First-principles data

The reaction Y-O + NH3 → Y-NH2 + H-O of one molecule with one Y-O bond in amorphous Y2O3 (at one 2.19 Å bond picked for a low transition state, with the attacked Y bonded to 6 O, and the leaving O to 3 Y at angles of 113° and 124° to the bond) was studied in r²SCAN on r²SCAN+rVV10 geometries (remark: barely checked against measurements; a learned potential made the glass; other bonds change too; probably about 0.2 eV too low, to judge by coupled cluster on molecules; the search is unsure in glasses with a metal; the attacked bond doesn't fully break), where its activation barrier (from the molecule's lowest state beside the bond) equals 0.25 eV.

calcium-doped ZrO2 in the polar Pca2_1 phase, Ca on 6.25% of cation sites with compensating V_O on 3.12% of O sites ((001) film, in-plane biaxial strain +2%, a single quasi-random Zr30Ca2O62 configuration, best (lowest) unconstrained path found for reversing P in 32 f.u.) was studied in r²SCAN+rVV10 (remark: not checked against measurements; the polar phase is strongly distorted; its saddle is one of uniform reversal), where its switching barrier equals 19.6 meV per formula unit.